Hf8Ru3Pd (P4/mmm) was studied in HSE03, where its atomic volume equals 19 Å3/atom.